Computed values

elementary step CHCHC* → CHC* + CH* on Rh(111) at an I precoverage of 4.0 nm⁻², periodic surface cell of 1.01 square nanometres
functional: harmonic transition-state theory on optB88-vdW//rev-vdW-DF2
remark: the same calculation in rev-vdW-DF2 missed its lab check on clean surfaces' barriers
log10 of the forward rate constant in s⁻¹ (200 °C): 0.8
log10 of the forward rate constant in s⁻¹ (300 °C): 3.0
log10 of the forward rate constant in s⁻¹ (400 °C): 4.6
log10 of the backward rate constant in s⁻¹ (300 °C, per site at unit coverages): 5.3

gaseous B(OiPr)3, name: triisopropoxyborane
functional: binary-encounter-Bethe (BEB) theory on Hartree-Fock orbitals with an ωB97M-V threshold
remark: not checked against measurements
total electron-impact ionization cross section at 10 eV: 0.00827 Å²
total electron-impact ionization cross section at 12 eV: 0.404 Å²
total electron-impact ionization cross section at 15 eV: 2.06 Å²
total electron-impact ionization cross section at 20 eV: 7.96 Å²
total electron-impact ionization cross section at 30 eV: 17.6 Å²
total electron-impact ionization cross section at 50 eV: 26.5 Å²

gaseous GeFBr2, name: dibromofluorogermyl radical
functional: B2GP-PLYP-D3(BJ)//ωB97X-D3(BJ)
remark: not checked against measurements
vertical ionization energy: 9.55 eV
adiabatic ionization energy: 8.50 eV
vertical electron affinity: 2.94 eV
adiabatic electron affinity: 3.79 eV
anion vertical detachment energy: 4.34 eV

gaseous SiFI3, name: fluorotriiodosilane
functional: CCSD(T)//ωB97X-D3(BJ)
remark: not checked against measurements
vertical electron affinity: 0.37 eV
adiabatic electron affinity: 1.56 eV
anion vertical detachment energy: 2.54 eV

InMe3 adsorbed on Si(111), with one Cl on each top Si atom, coverage 0.87 per nm², reacted: split into InC2H6Cl (with Cl from the surface, unbound) and CH3 (on Si), 1 In-C bond opened
functional: HSE06-D3//r2SCAN+rVV10
remark: not checked against measurements; other products may be lower
reactive adsorption energy from the gas (negative if exothermic): -1.55 eV

dissociation of SnHF2 into SnHF and F in the gas phase
functional: ωB97M-V//ωB97X-D3(BJ)
remark: not checked against measurements
bond dissociation energy at 0 K: 3.48 eV

CHCCHCCH* fragmentation step giving CHCCH* + CHC* on an Mo(321) slab
functional: RPBE//rev-vdW-DF2
activation barrier from the adsorbed reactant: 1.02 eV

aqueous cleavage of the Ga-O bond of Ga(OH)2(H2O)-OZn(OH)(H2O)2 (a cluster model of an oxide of In, Ga, Zn or Sn, such as IGZO or ITO) by oxalic acid, 3 additional explicit waters, etchant concentration 1 mol/L, via initial coordination of the entering group to the metal
functional: r2SCAN-D4/SMD//B3LYP-D4
remark: this method missed its lab check; no saddle was found, so a constrained structure stands in for it; includes the metal's uptake of water; the metal may hold too few waters; forms with a further bridge, which can be much lower, were left out
Gibbs energy of the second transition state relative to the separated reactants (Ga-O forms, 25 °C): -40.7 kJ/mol
Gibbs energy of the fourth transition state relative to the separated reactants (Ga-O breaks, 25 °C): -31.2 kJ/mol

wurtzite AlN doped with 33.3% In on the cation sites, (0001) film, +3% biaxial strain, one Al32In16N48 SQS, lowest-barrier unconstrained switching path found, 48 f.u.
functional: r2SCAN+rVV10
remark: not checked against measurements
switching barrier: 82.2 meV per formula unit

the Σ27 (115)[1-10] symmetric tilt grain boundary in CsCl-type RhAl
functional: r2SCAN + Landauer transport
remark: this method missed its lab check on pure metals' clean boundaries; may not be converged
specific resistance: 4.57 fΩ m²
mean electron reflection probability: 67.6 %
Landauer conductance per area: 0.1479 ×10¹⁵ S/m²

first transition state of Ga-Sb bond breaking in the aqueous etching of GaSb by HBr (modeled with the Ga(OH)2(H2O)-SbH2 cluster), 3 further explicit waters, etchant at 1 mol/L, its parts already together, direct path with no adduct; at this point: H transfer
functional: B3LYP-D4/C-PCM
Ga-Sb distance (bond to the leaving group): 2.621 Å
magnitude of the imaginary frequency: 572 cm-1

ionization of the monoanion [AsO(OH)2]⁻ to the dianion [AsO2(OH)]²⁻ and H⁺ in aqueous media
functional: ωB97M-V/C-PCM//B3LYP-D4 with no outer waters and a literature proton hydration energy
remark: the same calculation in ωB97M-V/SMD missed its lab check
pKa at 25 °C: 27.9

gaseous MgMe, name: methylmagnesium
functional: binary-encounter-Bethe (BEB) theory on Hartree-Fock orbitals with an ωB97M-V threshold
remark: not checked against measurements
total electron-impact ionization cross section at 50 eV: 7.15 Å²
total electron-impact ionization cross section at 70 eV: 6.91 Å²
total electron-impact ionization cross section at 100 eV: 6.26 Å²
total electron-impact ionization cross section at 200 eV: 4.51 Å²
total electron-impact ionization cross section at 500 eV: 2.47 Å²
total electron-impact ionization cross section at 1000 eV: 1.46 Å²

Si dangling bond back-bonded to two Si and one O near the interface of the HfO2/SiO2/Si(001) stack, 0.5 Å into the Si from interface 4, the lower (001) face of Si against SiO2, total charge +1, reaction: Si-H + H in a bond of the channel → bare Si + H2
functional: HSE06
remark: one path at one site in one model; this method missed its lab check
energy of the initial state relative to the neutral dangling bond alone, H2 in the gas and a hole at the valence edge of Si: -0.73 eV
energy of the transition state relative to the neutral dangling bond alone, H2 in the gas and a hole at the valence edge of Si: 0.50 eV
energy of the final state relative to the neutral dangling bond alone, H2 in the gas and a hole at the valence edge of Si: -0.35 eV

adsorbed C2H6 on hydroxylated anatase-TiO2(001), 4.7 terminal OH/nm², adsorbed as the whole molecule, 0.78 per square nanometre
functional: ωB97M-V//r2SCAN+rVV10
remark: not checked against measurements; the real surface's reconstruction is left out
adsorption energy (negative if bound): -0.28 eV

gas-phase dissociation Se(vinyl)Cl⁻ → SeCl + C2H3⁻
functional: ωB97M-V//ωB97X-D3(BJ)
remark: not checked against measurements
dissociation energy at 0 K: 3.95 eV

tungsten (W) (Im-3m), γ-line for a rigid shift of 1/2[1-11] on the (110) plane, stretched by 3% perpendicular to the plane, with the work term for that constant stress included
functional: r²SCAN
remark: not checked against measurements
unstable stacking fault energy (relaxed only along the normal): 1658 mJ/m²
fraction of the slip at the energy's maximum (relaxed only along the normal): 0.5
greatest restoring stress (relaxed only along the normal): 19.38 GPa

Cl on S's site beside a vacancy of S across the layer in free-standing monolayer 2H-WS2
functional: dielectric-dependent range-separated hybrid r2SCAN
remark: such values missed their lab check
transition level above valence band (+1/0): 1.22 eV
transition level below conduction band (+1/0): 1.71 eV
transition level relative to the vacuum level (+1/0): -5.21 eV
transition level above valence band (0/-1): 2.40 eV
transition level below conduction band (0/-1): 0.52 eV
transition level relative to the vacuum level (0/-1): -4.03 eV

GeTe (R3m), (11-20) surface, polar rhombohedral structure, 16.8 Å slab, relaxed in the 1×1 cell, cut between atomic planes 2.09 Å apart, with Ge and Te outermost on both sides, for the Ge atom 0.24 Å below the outermost atom
functional: r²SCAN
outward displacement from the bulk site: -0.24 Å
lateral displacement from the bulk site: 0.35 Å
Bader charge: 0.39 e
shortest Ge-Te distance: 2.652 Å

amorphous form of InGaZnO4, In atom (neighbours O at 2.09, 2.17, 2.19, 2.20, 2.33 and 2.60 Å; nearest metal Ga at 3.13 Å; 4.62 Å from the defect) at an O vacancy (charge +1; the missing O was bonded to 1 In, 1 Ga and 2 Zn; nearest metals Ga at 1.8 Å, Zn at 2.1 Å, Zn at 2.1 Å, In at 2.7 Å and In at 3.2 Å)
functional: LAK on r2SCAN geometries
remark: not checked against measurements; a learned potential made the glass; the isotropic part lacks core polarization; this form is never the stable one in HSE06
isotropic ¹¹⁵In hyperfine coupling: 36.6 MHz
principal ¹¹⁵In hyperfine value (smallest in size): 35.2 MHz
principal ¹¹⁵In hyperfine value (middle in size): 35.4 MHz
principal ¹¹⁵In hyperfine value (largest in size): 39.1 MHz

the gas-phase reaction CH3CH(CH3)NHCCH → CH3CHNHCCH + CH3
functional: a collision-limit estimate on CCSD(T)//PBE0-D3(BJ) with Lindemann falloff
remark: not checked against measurements
log10 of an upper bound on the rate constant in s⁻¹ (300 °C, in 100 Pa of N2): -12.5

Ni in place of one Si atom 0.3 Å below the Ni/Si-terminated NiSi(111) surface, axes b < a < c, Ni relaxes off the site
functional: rev-vdW-DF2
height of Ni above the clean surface's top atoms: -0.78 Å
displacement of Ni from the lattice site: 1.46 Å
distance from Ni to the nearest Si: 2.14 Å
distance from Ni to the nearest Ni: 2.34 Å
Bader charge of Ni: -0.52 e
largest displacement of a host atom: 0.31 Å

pair of neutral Tc and Te atoms in vacuum, lowest electronic state found, relative to the separated-atom limit
functional: scalar-relativistic r2SCAN
remark: not checked against measurements
interaction energy (0.35 Å apart): 8621.7 eV
interaction energy (0.4 Å apart): 5932.0 eV
interaction energy (0.45 Å apart): 4272.0 eV
interaction energy (0.5 Å apart): 3178.1 eV
interaction energy (0.6 Å apart): 1822.6 eV
interaction energy (0.7 Å apart): 1050.4 eV

Al(C2H5)2Cp adsorbed on Al-terminated RuAl(100)
functional: detailed balance with unit sticking on rev-vdW-DF2
remark: this method missed its lab check on binding energies
log10 of the desorption rate constant in s⁻¹ (200 °C): 0.5
log10 of the desorption rate constant in s⁻¹ (300 °C): 3.9
log10 of the desorption rate constant in s⁻¹ (400 °C): 6.3

hydroxylated α-cristobalite SiO2(101) (4.9 OH/nm², single silanols), etch step (*O)2(*S)SiF + HF(g) + HF(g) → (*O)2SiF2 + *SH + HF(g) (HF breaking the Si-S back bond, with a second HF as the proton's relay; S in place of one of the site's O neighbours), lateral cell size: 1.63 nm²
functional: HSE06-D3(BJ)//r2SCAN+rVV10
remark: not checked against measurements
co-adsorption energy of both molecules before reaction (negative if bound): -1.08 eV
reaction energy (from the separated reactants to the separated products): 0.00 eV
reaction energy (from the separated reactants to the adsorbed products, before desorption): -0.22 eV
desorption energy of the gaseous product: 0.23 eV

Hf2Al (I4/mcm)
functional: r2SCAN + Boltzmann transport with electron-phonon scattering
remark: this method missed its lab check on Hall coefficients for a constant mean free path; so anisotropic that a polycrystal's value can lie far from the mean
ordinary weak-field Hall coefficient at 295 K (negative if electron-like) (field along a): 2.08 ×10⁻¹⁰ m³/C
ordinary weak-field Hall coefficient at 295 K (negative if electron-like) (field along c): 6.11 ×10⁻¹⁰ m³/C
ordinary weak-field Hall coefficient at 295 K (negative if electron-like) (averaged over directions): 3.42 ×10⁻¹⁰ m³/C
phonon-limited Hall mobility at 295 K (from the means over directions): 7.4 cm²/(V s)

clean Ru(0001), bis(cyclopentadienyl)ruthenium adsorbed on a full inhibitor layer of (dimethylamino)trimethylsilane (bound by SiMe3(NMe2) → SiC5H14N* + ½ H2; 1.9 per nm²), 1.57 nm² periodic slab model
functional: r2SCAN+rVV10
remark: not checked against measurements
molecular adsorption energy (negative if bound): -0.56 eV

Hf(NEtMe)4 adsorbed on bare Ge(100), with buckled dimers (p(2×2)), adsorbed as the whole molecule, 0.39 per square nanometre
functional: r2SCAN+rVV10
shortest bond from adsorbate Hf to surface Ge: 3.10 Å
shortest bond from adsorbate N to surface Ge: 2.02 Å
largest change in Hf-N bond length on adsorption: 0.313 Å
largest change in C-N bond length on adsorption: 0.045 Å
largest change in C-H bond length on adsorption: -0.012 Å

clean (001) surface of monoclinic WO3, ordered monolayer of the carboxylic acid C13H10O2 (R-COOH → RCOO* + H*, R = biphenyl-4-yl, H* on a surface anion), packing density 1.84 molecules/nm², 1 per supercell
functional: rev-vdW-DF2
remark: this kind of calculation missed its lab check; such tilts were far too large; protons moved, so the layer isn't quite the equation's product
tilt of the tails from the surface normal: 69 degrees

Pca2₁ Hf0.5Zr0.5O2 with 3.12% Mg on cation sites, compensated by vacancies on 1.56% of O sites, (001)-oriented film at -1% biaxial strain, single Zr16Hf15MgO63 special quasirandom structure
functional: LDA
remark: not checked against measurements
calculated band gap (counting any defect levels): 3.7 eV

In-Ga-Zn oxide (amorphous, 2:3:1 metal atomic ratio), Ga atom (bonded to 5 O at 1.87 to 2.17 Å), melt-quench model no. 2, without defects
functional: HSE06 on r2SCAN geometries
remark: such values missed their lab check; a learned potential made the glass
quadrupole coupling C_Q of ⁷¹Ga: 19.7 MHz

fluorinated In2O3(111) surface of the bixbyite phase at a F coverage of 3.4 nm⁻², reaction In* + 3 F* + 2 pyridine(g) → In vacancy + InF3(py)2(g) (py = pyridine) at a top In atom (originally bonded to 3 O and 3 F), in-plane supercell area: 1.78 nm2
functional: rev-vdW-DF2//r2SCAN+rVV10
remark: not checked against measurements
overall reaction energy per atom removed: 2.99 eV